[LDA] Ag2Au2O4PbSn (space group C2) (remark: doubtful: it includes the strain energy of another functional's geometry): AgAuPbO2–AgAuSnO2 mixing energy (C2/c endmembers as reference) = -4.164 meV per atom